Simulation summary

bare Ir(111), surface Ir atom (bonded to 9 Ir, and to Ta of the adsorbate; 0.1 Å above the adsorbate-free surface's top heavy atom; one of 2 alike) beside the adsorbed product of the step Ta(NMe2)5 → Ta(NMe2)4* + NMe2*, coverage 0.98 per nm² by RPBE ΔSCF on r2SCAN+rVV10 geometries (remark: its lab check passed, but had no case like this; the product may have lower forms) => E$_{B}$(Ir 4f7/2) (E$_{F}$ = 0, calibrated to one experimental line) 60.28 eV, Ir 4f7/2 chemical shift referenced to the substrate's own Ir 4f7/2 line -0.52 eV